First-principles data

Task: estimate the SOGGA result for TiRh2Al3 (1 1 0) in P4/mmm (film thickness 6.2 Å).
Answer: WF 4.50 eV

Task: estimate the rMS-RPBEl result for Zr5MoRh4 (1 1 0) in P4/mmm (film thickness 4.7 Å).
Answer: WF 3.63 eV

Q: What does MS1 give for the (010) surface of Ni3Si4 in C2/m (7.2 Å film)?
A: The WF is 5.00 eV.

Task: estimate the HISS+SOC result for the (100) surface of CaAg3In in I4mm (10.3 Å film).
Answer: WF 3.64 eV

Task: estimate the r2SCAN+rVV10 result for Ni4Al (0 0 1) in I4/m (film thickness 7.1 Å).
Answer: WF 4.89 eV

Q: What does DFT-LDA give for a (101)-cut slab of Fe2Co2Pd (slab thickness of about 11 Å, indexed in the ordered cell, Co atoms nearest the surface replaced with Pt) (remark: doubtful: the cells may differ in a second way, such as a distortion that only some of them made, so their differences needn't come from the stated change)?
A: The WF is 4.98 eV.

Task: estimate the DFT (r2SCAN) result for CaY2Te3 (0 1 0) in Immm (film thickness 6.1 Å).
Answer: WF 3.01 eV

Q: What does r2SCAN+rVV10 give for the (010) surface of PtNiCu3 in Imm2 (3.5 Å film)?
A: The WF is 4.81 eV.

Task: estimate the hybrid DFT (HSE06) result for LaAu2Zn2 (1 0 0) in I4/mmm (film thickness 4.1 Å).
Answer: WF 3.77 eV

Q: What does vdW-DF2 give for the (110) surface of FeNiZn2 in P4/mmm (7.4 Å film)?
A: The WF is 4.78 eV.

Q: What does AM05 give for a (101)-cut slab of Zr2Ge (slab thickness of about 10 Å)?
A: The WF is 2.98 eV.

Task: estimate the HSE12s+SOC result for Nb2VW (1 1 0) in Fm-3m (film thickness 4.5 Å).
Answer: WF 4.44 eV

Q: What does DFT (PBEsol) give for Zr4Al (0 0 1) in I4/m (film thickness 8.5 Å)?
A: The WF is 3.77 eV.

Q: What does hybrid DFT (HSE06) give for FeIrPt6 (1 0 0) in I4/mmm (film thickness 7.7 Å) (remark: doubtful)?
A: The WF is 5.31 eV.

Q: What does DFT (PBEsol) give for the (110) surface of B2 VRu in Pm-3m (4.2 Å film)?
A: The WF is 4.74 eV.

Task: estimate the HISS result for the (010) surface of Y6BSe3S2 in C2/m (17.6 Å film).
Answer: WF 2.29 eV

Task: estimate the vdW-DF-cx result for PdNi2Al3 (1 1 0) in P4/mmm (film thickness 10.3 Å).
Answer: WF 4.91 eV

Task: estimate the DFT (r2SCAN) result for In3Se (10-10) in R-3m (film thickness 5.7 Å) (remark: doubtful).
Answer: WF 3.93 eV

Q: What does DFT (r2SCAN) give for NbPd8 (1 0 0) in I4/mmm (film thickness 4.1 Å)?
A: The WF is 4.62 eV.

Q: What does DFT (r2SCAN) give for MgIrP (0 1 0) in P21/c (film thickness 10.3 Å)?
A: The WF is 4.44 eV.

Task: estimate the DFT-LDA result for NiSi (1 0 0) in Pmmn (film thickness 8.8 Å).
Answer: WF 4.80 eV
Experimentally, NiSi (Pnma) has a work function of 4.82 eV.

Task: estimate the BEEF-vdW result for Zr6FeCo5 (0 1 0) in Cmmm (film thickness 13.3 Å) (remark: doubtful).
Answer: WF 4.09 eV

Task: estimate the DFT (r2SCAN) result for the (11-20) surface of Mg2Pd4AuBi in R-3m (9.1 Å film).
Answer: WF 4.29 eV

Q: What does optB88-vdW give for TaRh2 (0 1 0) in Cmmm (film thickness 11.9 Å)?
A: The WF is 4.58 eV.